Simulation summary

When Ga on Zr's site next to a vacancy of O in monoclinic ZrO2 in P21/c (charge +2, spin 1/2, on the O site with 3 Zr at a mean 2.09 Å, about C1 symmetry, nucleus: Zr with 7 O at 2.04 to 2.30 Å, 4.47 Å from the atom with the most spin) is calculated with DD-PBE0 on HSE06 geometries, the CQ(⁹¹Zr) is -25.1 MHz and the integrated spin magnetization in the atom's Voronoi volume is 0.001 electrons.